We ran PBE on niobium replacing titanium (6-fold site) in Ti₃C₂Ge MAX phase (substitution level 1/24) (remark: doubtful: it includes the strain energy of another functional's geometry) and found that its substitutional energy is 0.39 eV.
When tin replacing phosphorus in ordered AlAs₀.₅P₀.₅ in #115 (substitution level 1/8) is calculated with TPSS (remark: doubtful: it includes the strain energy of another functional's geometry), the substitutional energy is 3.00 eV.
We ran MACE-MPA-0+D3(BJ) (machine-learned potential) on oxygen replacing nitrogen in Ca₂NCl in #166 (substitution level 1/7) and found that its substitutional energy is -3.41 eV.
We ran PBE on copper replacing nickel in MoNiSi in #216 (substitution level 1/8) and found that its substitutional energy is 1.48 eV.
When bromine replacing selenium in ordered SnS₁.₅Se₀.₅ in #166 (substitution level 1/4) is calculated with SevenNet-l3i5+D3(BJ) (machine-learned potential), the substitutional energy is -0.91 eV.
We ran MS2 on arsenic replacing sulfur in cubic ZnS (substitution level 1/16) (remark: doubtful: it includes the strain energy of another functional's geometry) and found that its substitutional energy is 2.75 eV.
When indium replacing aluminum (site 1 of 4) in Mo₃Al₈ in #12 (substitution level 1/24) is calculated with PET-MAD-S 1.6 (machine-learned potential), the substitutional energy is 1.21 eV.
We ran RPBE on phosphorus replacing oxygen (3-fold site) in MgTiO₃ in #12 (substitution level 1/18) (remark: doubtful: it includes the strain energy of another functional's geometry) and found that its substitutional energy is 6.82 eV.